{"compound": "Pb2SSnTe2", "space_group": "I4/mmm", "system": "external pressure of 1.5 GPa", "method": "HSE06", "calculated energy gap [eV]": 0.46}
{"compound": "Au2CaGa2Sr", "space_group": "P-3m1", "system": "-2% uniaxial strain parallel to [0001]", "method": "LDA", "calculated energy gap [eV]": 0.00}
{"compound": "21H-CSi", "system": "(0001) biaxial strain, ε = -3%", "method": "r²SCAN", "ε⊥ (normal to the (0001) plane) [%]": 0.578}
{"compound": "Ca2CdO2S2Zn", "space_group": "P3m1", "method": "LDA", "directionally averaged hole effective mass (harmonic mean) [m_0]": 0.566}
{"compound": "GaIn3S4Te2", "space_group": "Cm", "method": "r²SCAN", "unit-cell parameter a [Å]": 13.71, "b-axis lattice constant [Å]": 4.022, "lattice constant c [Å]": 11.90, "mass density [g/cm3]": 4.467, "mean nearest-neighbour (NN) spacing [Å]": 2.470, "β (conventional cell) [deg]": 115.2}
{"compound": "Ni3Co4Ga", "space_group": "P4/mmm", "method": "MACE-MPA-0 (machine-learned potential)", "G_VRH [GPa]": 85.03, "E_VRH [GPa]": 221.9, "elastic tensor component C11 [GPa]": 276.0, "elastic tensor component C12 [GPa]": 172.3, "elastic tensor component C13 [GPa]": 149.1, "elastic tensor component C33 [GPa]": 227.9}
{"compound": "AlCe2Rh3", "space_group": "R-3m", "method": "GGA-PBEsol", "DOS within ~0.2 eV of EF [states/eV per atom]": 1.431, "G_VRH [GPa]": 43.17, "E_VRH [GPa]": 118.0, "elastic tensor component C11 [GPa]": 243.7, "elastic tensor component C12 [GPa]": 73.73, "elastic tensor component C13 [GPa]": 107.5}
{"compound": "BaCaAl4Se4Te4", "space_group": "C222", "method": "AM05", "calculated energy gap [eV]": 2.26}
{"compound": "Ga3Lu", "space_group": "I4/mmm", "method": "r²SCAN", "DOS within ~0.4 eV of EF [states/eV per atom]": 0.436}
{"compound": "CN3Ti2V2", "space_group": "Cmmm", "method": "GGA-PBEsol", "DOS within ~0.2 eV of EF [states/eV per atom]": 0.517}
{"compound": "Ca2N4TiZr", "space_group": "P4mm", "method": "PET-MAD-S 1.6 (machine-learned potential)", "remark": "without LO-TO splitting", "top zone-centre optical mode [cm-1]": 800}
{"compound": "paraelectric LiO3Ta", "method": "HSE12s", "calculated smallest valence-to-conduction band gap at the same k-point [eV]": 5.074, "measured": "LiO3Ta (R3c): smallest direct gap 4.9 eV (298 K)"}
{"compound": "AlPt4Zn3", "space_group": "I4/mmm", "method": "GGA-PBEsol", "remark": "without LO-TO splitting", "top zone-centre optical mode [cm-1]": 308}
{"compound": "Zr3Ir2RhAl3", "space_group": "P-62m", "method": "r2SCAN+SOC", "cell volume per atom [Å³ per atom]": 17.2}
{"compound": "FeGa2MnNi4", "space_group": "P4/mmm", "system": "+2% uniaxial strain parallel to [001]", "method": "AM05", "spin polarization near the Fermi level [%]": -52.74, "maximum local spin moment [μB]": 3.279}
{"compound": "HfSSe3Ti", "space_group": "Pm", "method": "TM", "calculated energy gap [eV]": 0.00}